DFT results

Compound, Space group, Case, Functional, Remark, Result
W2Pt, "I4/mcm, no. 140", cell parameters taken from W2Co, AM05, -, electronic density of states near the Fermi level (within about 0.2 eV) 0.597 states/eV per atom
CaNi3Zn2, "P6/mmm, no. 191", -, DFT-PBEsol, -, electronic density of states near the Fermi level (within about 0.2 eV) 0.564 states/eV per atom; polycrystalline shear modulus in the Voigt-Reuss-Hill approximation 61.98 GPa; isotropic Young's modulus in the Voigt–Reuss–Hill (VRH) scheme 158.1 GPa; second-order elastic constant C11 179.6 GPa; second-order elastic constant C12 63.22 GPa; second-order elastic constant C13 87.67 GPa
Ge3Te4, "R-3m, no. 166", -, rVV10, doubtful, electronic density of states near the Fermi level (within about 0.2 eV) 0.662 states/eV per atom
Ge4Si3C, "Pm, no. 6", (100)-plane biaxial strain: -3.6%, DFT-HSE06, -, electronic density of states near the Fermi level (within about 0.2 eV) 0.092 states/eV per atom; E(ε) − E(0) 35.23 meV per atom; half-trace of the in-plane stress tensor (compression negative) -8.836 GPa